Simulation summary

one-shot HSE06 on r2SCAN+rVV10 orbitals and geometries predicts that a freestanding (101)-oriented tetragonal Hf₀.₅Zr₀.₅O₂ (P42/nmc) thin film with a thickness of 5 cation layers (indexed with a = 3.6 Å, b = 3.6 Å, c = 5.2 Å, alternating Hf/Zr layers, coverage of 4 H₂O per 45 Å² surface cell on each side) (remark: this method missed its lab check; it may have no barrier to the lower form; sensitive to the arrangement of H; only metastable; the k-mesh can miss a band edge) has a bulk-based ionization potential (IP) of the surface with higher E_vac of 6.50 eV and an IP (bulk VBM, lower-vacuum-level side) of 6.47 eV. r2SCAN ΔSCF predicts that an O atom (neighbours Ga at 1.84 Å (which has 4 O), In at 2.11 Å (5 O), In at 2.16 Å (5 O)) in amorphous In-Ga-Zn oxide (In:Ga:Zn = 2:2:1) (defect-free, quenched sample 4) (remark: not checked against measurements; a learned potential made the glass) has an oxygen 1s core-level binding energy minus its mean value in the film without defects of -0.14 eV. rev-vdW-DF2 predicts that the reaction BH3* → BH2* + H* on Rh(111) precovered with 1.3 acac per nm² (1.57 nm² cell, acac: acetylacetonate) (remark: this method missed its lab check on clean surfaces' barriers; any barrier to entering the layer is left out) has an apparent activation energy relative to the gas-phase reactant of -2.58 eV. LAK on r2SCAN geometries predicts that a Zn atom (bonded to 4 O at 1.90 to 2.01 Å) in amorphous oxide with a metal composition of In:Ga:Zn = 10:1:1 (pristine, quenched model 1) (remark: such values missed their lab check; a learned potential made the glass; the sign means little, as η is near 1) has a zinc-67 quadrupolar coupling C_Q of 18.2 MHz. transition-state theory on optB88-vdW//r2SCAN+rVV10 (no better than guessing on published processes) gives the initial uptake of MoCl5 after the inhibitor pyrrole (100 Pa; a full layer wherever it stays) on clean (110) surface of molybdenum in comparison with amorphous SiO₂ bearing 4.1 OH per square nanometer (precursor pressure of 10 Pa) (remark: r2SCAN+rVV10 missed its lab check on sticking probabilities; first steps on ideal surfaces, not a film's selectivity; one patch of a glass that a learned potential made; the slab has a lower form; this approach missed its lab check on selectivity; uptake on Mo(110) is rough; uptake on SiO2 is rough) a log10 of the uptake rate ratio of Mo(110) to SiO₂ at 250 °C of 0.0. r2SCAN meta-GGA predicts that Sn on Ga's site at the threading mixed (a+c) dislocation in GaN (P63mc) (Burgers vector 1/3⟨11-23⟩, line along [0001], glide plane (1-100), lowest core structure found, one defect per 10.4 Å of line) (remark: not checked against measurements) has a (+1/-1) transition level above the bulk valence band maximum for the defect at the dislocation core of 1.59 eV. rev-vdW-DF2//r2SCAN+rVV10 gives the etch step (*O)2(*S)SiF + H2O(g) → (*O)2SiF(OH) + *SH (H2O breaking the Si-S back bond; S in place of one of the site's O neighbours) on α-cristobalite SiO₂(101) surface with 4.9 single silanols/nm² (1.63 nm² supercell) (remark: not checked against measurements) an adsorption energy E_ads before reaction (negative = exothermic) of -0.58 eV, a ΔE_rxn from isolated reactants to product of 0.45 eV and a reaction energy from separated reactants to product at the most favorable site found of 0.27 eV. harmonic transition-state theory on optB88-vdW//rev-vdW-DF2 gives the reaction C2* → 2 C* on Si/Ti-terminated C54-TiSi2(131) (axes a < b < c) (remark: the same calculation in rev-vdW-DF2 missed its lab check on barriers; the saddle has no imaginary mode on a rigid slab; the surface itself rearranges; a much lower path may exist) a log₁₀ of the forward rate constant kf (s⁻¹) at 200 °C of -2.4, a log₁₀ of the forward rate constant kf (s⁻¹) at 300 °C of 0.3 and a log₁₀ of the forward rate constant kf (s⁻¹) at 400 °C of 2.2. HSE06 hybrid DFT predicts that a complex of phosphorus on the silicon site and an oxygen interstitial defect in beta-Si₃N₄ (charge 0, spin 1/2, about Cs symmetry, nucleus: O with 1 P at 1.49 Å, part of the defect, 4.48 Å from the atom with the most spin) has a principal component of A(¹⁷O) with the smallest absolute value of 0.07 MHz, an intermediate-magnitude principal value of the ¹⁷O hyperfine tensor of 0.13 MHz, a largest-magnitude principal value of the ¹⁷O hyperfine tensor of -0.19 MHz and a core contribution to the ¹⁷O Fermi contact term of 0.00 MHz. rev-vdW-DF2 predicts that Ru(C₂H₅)(a) → Ru(C₂H₄)(a) + H(a) on the Ru(10-15) facet (remark: this method missed its lab check; the barrier may be too low, as DFT didn't follow the whole path) has an activation energy from the adsorbed reactant of 0.23 eV. r2SCAN+rVV10 gives an O atom (in HMgO; bonded to H and Mg) of the adsorbed product of the step O-Mg(C5H5)* + H2O → O-Mg(OH)* + CpH (earlier: MgCp2 binds at O-H and loses Cp as CpH) on hydroxylated MgO(111) surface with 13.1 bridging OH groups per nm² (coverage 1.09 × 10¹⁴ cm⁻²) (remark: the product may have lower forms) an O–H bond length of 0.95 Å, an O–Mg bond length of 1.84 Å and a Δz above the uppermost heavy atom of the adsorbate-free surface of 2.8 Å. r2SCAN with semicore states predicts that an O atom (bonded to 1 In and 2 Ga at 1.85 to 2.42 Å) in amorphous In-Ga-O with In:Ga = 1:5 (pristine, quenched model 1) (remark: such values missed their lab check; a learned potential made the glass; the sign means little, as η is near 1) has a ¹⁷O quadrupole coupling C_Q (eQV_zz/h) of -3.46 MHz. r2SCAN+rVV10 gives tetragonal (P4mm) BaTiO₃(001) sandwiched between SrO-terminated SrRuO₃(001) electrodes under short-circuit conditions (17 cation planes thick, ending in TiO2, cubic perovskite SrRuO3 strained to fit the film, abrupt single-domain model, with Hf in place of all the outermost cations at its top interface, polarized away from the top interface) (remark: not checked against measurements) an out-of-plane electric field E_film (negative if opposed to the polarization P) of -2.1 MV/cm. r2SCAN+rVV10 predicts that a surface O atom (bonded to Al, and to Si of the adsorbate; accepting an H bond from O; 0.4 Å below the adsorbate-free surface's top heavy atom) beside reacted SiMe3Cl (split into C3H9Si (on O) and Cl (with no bond to the surface)) on a-Al₂O₃ (7.2 OH/nm²) (coverage 0.90 × 10¹⁴ cm⁻²) (remark: one small patch, and a learned potential made the glass; the surface is metastable, as it has a lower form; other products may be lower) has an O–Al bond length of 1.72 Å, a d(O–Si_ads) of 1.64 Å and a H-to-acceptor distance in the hydrogen bond received from oxygen of 1.91 Å. r2SCAN with HSE06 band edges predicts that a gold interstitial defect in monoclinic HfO₂ (P2₁/c) (remark: a further charge may be stable; a lower state may be missing; the carriers may be the host's own) has a most positive stable charge state of 3 e and a lowest thermodynamically stable charge state of -1 e. DFT-LDA gives rock salt-type AlN:Mg,Si (16.7% Mg, 16.7% Si, relative to all cations) (zero stress, one Al₃₂Mg₈Si₈N₄₈ special quasirandom structure (SQS)) (remark: the same calculation in r2SCAN+rVV10 missed its lab check) an energy relative to the wurtzite phase of 204.7 meV per formula unit.